Simulation summary

1. C16H11IS (space group P1): r2SCAN+D3(BJ) calculated smallest direct gap 1.525 eV
2. C4H6N2Te4 (space group P-1), at a pressure of 1 GPa: LC-ωPBE calculated band gap 5.4 eV
3. ScCuTe2 (space group I-42d): hybrid DFT (HSE06) calculated smallest direct gap 2.007 eV
4. VSe (space group Cmcm), uniaxially strained by +3% along [010]: DFT (PBEsol) net moment 0.0 μB per atom